Computed values

Within DFT-LDA, the (110) ordered PbSnS₁.₅Se₀.₅ surface (P4mm) (slab thickness = 11.7 Å) is found to have an electron affinity (EA) of 3.51 eV. Within r2SCAN meta-GGA, Rb2TeO2F4 (C2/m) is found to have a calculated band gap Eg of 3.89 eV. Within r2SCAN meta-GGA, ordered Cd₀.₈Zn₀.₂Se (I-4) is found to have a hole effective mass mh* harmonically averaged over directions of 0.239 m_e. Within OFR2, In₃Al₂N₄As (Cm) is found to have a density of states within about 0.4 eV of the Fermi energy of 0.066 states/eV per atom. Within r2SCAN meta-GGA, a neutral oxygen self-interstitial in Ba₃Ti₂PbO₉ (Amm2) (30-atom simulation cell, with respect to the elemental phases) is found to have an E_f of 2.98 eV. Within r2SCAN meta-GGA, the (010) La₂Mn₂CGe₂ surface (C2/m) (slab thickness = 8.2 Å) (remark: doubtful) is found to have a γ_surf of 1.01 J/m^2. Within GGA-PBEsol, substitutional gold on the lead site (site 2 of 2) in ordered PbZr₀.₅Ti₀.₅O₃ (R3m) (sublattice concentration 1/8) is found to have a net spin magnetic moment per cell of 1 Bohr magnetons and a largest local magnetic moment (spin contribution) of 0.321 Bohr magnetons. Within GGA-PBEsol, Co2Pd2Ni3 (Imm2) is found to have a volume per atom of 11.7 Å³ per atom. Within DFT-LDA, the (010) Ba₃NF₃ surface (P2₁/m) (slab thickness = 10.0 Å) (remark: doubtful: it includes the strain energy of another functional's geometry) is found to have a γ_surf of 0.82 J/m^2. the (10-10) Mg₃La₃PdIn₂ surface (P-62m) (slab thickness = 13.2 Å) was studied in r2SCAN meta-GGA, where its density of states within about 0.2 eV of the Fermi energy equals 1.063 states/eV per atom. Within PBEsol+U, the (110) Ca₄FeO₅ surface (I4/m) (slab thickness = 10.4 Å) is found to have an electron affinity (EA) of 1.11 eV. Within HISS, substitutional bismuth on the germanium site (site 1 of 5) in Sn₃Si₅C₃Ge₅ (Pm) (sublattice concentration 1/10) is found to have a density of states within about 0.4 eV of the Fermi energy of 0.110 states/eV per atom. Substitutional cadmium on the tin site in Y₆CoSn₂ (P31m) (sublattice concentration 1/6) was studied in r2SCAN+SOC (remark: doubtful: it includes the strain energy of another functional's geometry), where its energy of substitution equals 1.30 eV. Substitutional bismuth on the cobalt site in TiCoSi (P-62m) (sublattice concentration 1/9) was studied in PET-OMat-S (machine-learned potential), where its energy of substitution equals 4.07 eV. La5NO2SeS3 (Cm) was studied in SevenNet-0 (machine-learned potential), where its bulk elastic modulus equals 65 GPa. The (001) surface of Ti3MoPt (Cmcm) (6.6 Å film) was studied in HSE06 hybrid DFT (remark: doubtful: it includes the strain energy of another functional's geometry), where its γ_surf equals 2.39 J/m^2.